* Ti2Pt9Zn (P4/mmm), neutral Pt vacancy (site 1 of 4), 24-atom cell: HSE06 hybrid DFT density of states within about 0.4 eV of the Fermi energy 0.441 states/eV per atom
* ordered GeSe0.5Te0.5 (Pmc2_1, orthorhombic): r2SCAN+rVV10 orientationally averaged effective hole mass (harmonic average) 0.459 m0